First-principles data

| Formula | Case | Method | Remark | Change in adsorption energy from the clean surface (positive if weaker) [eV] |
|---|---|---|---|---|
| HI on the (111) surface of rhodium precovered with 9.9 CO species per nm² | slab area 1.01 × 10⁻¹⁴ cm² per cell | r2SCAN+rVV10//rev-vdW-DF2 | the same calculation in rev-vdW-DF2 missed its lab check on clean surfaces; the layer rearranges into a higher form than its reference, and a lower one may exist; an adsorbed state may be short-lived; the slab's lower magnetic state isn't used | 0.14 |
| Mo(cyclo[CCHCHCHCHCH])(CO)3 adsorbed on Mo(110) precovered with 11.4 O per nm² | slab area 1.75 × 10⁻¹⁴ cm² per cell | RPBE//rev-vdW-DF2 | the same calculation in rev-vdW-DF2 missed its lab check on clean surfaces; an adsorbate's ring lies on the surface, and has nearly left its metal; the layer has a lower arrangement that the search missed | 3.59 |
| SiH$_{2}$CH$_{3}$ adsorbed on Si-terminated tetragonal MoSi$_{2}$(112) precovered with 1.8 C$_{6}$H$_{6}$ per nm² | slab area 1.65 × 10⁻¹⁴ cm² per cell | RPBE//rev-vdW-DF2 | the same calculation in rev-vdW-DF2 missed its lab check on clean surfaces; the clean surface's cell may differ in width | 0.42 |
| SiH$_{2}$I$_{2}$/Si-terminated Mo$_{3}$Si(110) with an I precoverage of 5.9 nm⁻² | slab area 1.35 × 10⁻¹⁴ cm² per cell | RPBE//rev-vdW-DF2 | the same calculation in rev-vdW-DF2 missed its lab check on clean surfaces; an adsorbed state may be short-lived; it may split as it lands; it binds differently on the clean surface | 1.12 |